When double perovskite Ba2NiMoO6 (space group Fm-3m) is calculated with r²SCAN, the crystallographic density D$_{x}$ is 6.69 g/cc, the formation energy ΔE$_{cp}$ relative to the most competing phases is -35 meV per atom and the cohesive energy (E$_{coh}$) is 5.66 eV per atom.
We ran r2SCAN with spin-orbit coupling on elpasolite Cs2NaYBr6 (space group Fm-3m) and found that its valley splitting energy at the top of the valence band with the r2SCAN meta-GGA is 0.000 meV.
We ran r²SCAN on BT8 elemental silicon and found that its ΔE$_{f}$ is 0.20 eV per atom.
We ran r²SCAN on Gd$_{4}$N$_{2}$S$_{3}$ (space group C2/m) and found that its modulus of elasticity in shear is 44 GPa and its tensile modulus is 112 GPa.
We ran r²SCAN on potassium borofluoride (space group P3$_{1}$21) and found that its magnetic moment per atom is 0.00 μB/atom.
We ran r2SCAN+rVV10 on AcYF$_{6}$ (space group Pmn2$_{1}$) and found that its bulk elastic modulus is 99 GPa.
We ran GGA-PBEsol on AgCsF$_{5}$ (space group P2$_{1}$) and found that its magnetic moment per atom is 0.00 μB/atom.
When RhNbGe (space group Pnma) is calculated with r²SCAN, the magnetic moment per atom is 0.00 μB/atom.